Computed values

According to HSE, corundum-type Ti₂O₃ (remark: doubtful) has a computed E_g of 0.39 eV. Measurements on it find a band gap of 0.1 eV (α, approximate value).
At the DD-r2SCANH level, MgCdZn4Te6 in P3m1 shows a computed E_g of 2.27 eV.
At the evGW@r2SCAN level, NbAlPbSrO₆ in F-43m, #216 shows a computed E_g of 4.67 eV.
At the r²SCAN level, GaBP₂ in P3m1, #156 shows a computed E_g of 0.61 eV.
At the HSE level, IrTaSi in F-43m, #216 (-3% [111] uniaxial strain) shows a computed E_g of 1.37 eV.
At the LDA level, In2AlAsSb2 in P3m1 (+2% biaxial strain in the (0001) plane, other dimensions held) shows a computed E_g of 0.00 eV.
At the HISS level, Al₃Rh₂Mn in P4/mmm, #123 ((001) biaxial strain, ε_∥ = +1.5%, ε_⊥ = 0) (remark: doubtful: the cell isn't fully relaxed) shows a computed E_g of 0.00 eV.
According to M05-2X, Sb₂S₂Te in C2/m, #12 has a computed E_g of 2.95 eV.
At the HSE level, AgRuHfY in P4mm, #99 shows a computed E_g of 0.00 eV.
At the PBE0+SOC level, SrBi2O4 in C2/m (+0.75% biaxial strain in the (100) plane) shows a computed E_g of 4.28 eV.
According to rev-vdW-DF2, Ir₂HfSc in Fm-3m, #225 has a computed E_g of 0.00 eV.
At the HSE level, FePtMnNi5 in P4/mmm shows a computed E_g of 0.00 eV.
According to HSE, Li2MgGa in Fm-3m has a computed E_g of 0.00 eV.
According to HSE, In₂V₃TaC₂ in P3m1, #156 has a computed E_g of 0.00 eV.
At the HSE level, NbCuO₃ in C2/m, #12 (+1.6% isotropic strain within the (001) plane) shows a computed E_g of 2.13 eV. In experiments on unstrained NbCuO3 (monoclinic, C2/m), the band gap is 2.0 eV.
At the DD-RSH-CAM level, SnSe₂ in I-42d, #122 shows a computed E_g of 2.73 eV. In the lab, SnSe2 (P-3m1) shows a band gap of 1.03 eV.
At the r2SCAN+rVV10 level, MnTa₃ in P4/mmm, #123 shows a computed E_g of 0.00 eV.
According to HSE, GaAlPN in I-4m2, #119 has a computed E_g of 0.00 eV.
At the optB86b-vdW level, In₅N₂PSbAs in Cm, #8 shows a computed E_g of 0.00 eV.
At the GGA-PBEsol level, GaCu₂Mg in P4/mmm, #123 (sheared by +1.2% between the [100] and [001] axes) shows a computed E_g of 0.00 eV.
At the SCAN+rVV10 level, BaIr2P2 in I4/mmm (on the lattice of BaIr2As2) shows a computed E_g of 0.00 eV.
According to SCAN, Al₄AsP₃ in P3m1, #156 has a computed E_g of 1.99 eV.
At the HSE level, R-Nb₂O₅ (+1% [010] uniaxial strain) shows a computed E_g of 3.68 eV. In experiments on unstrained Nb2O5 (phase not stated), the band gap is 3.49 eV.
According to HSE, InZnCu in F-43m, #216 has a computed E_g of 0.00 eV.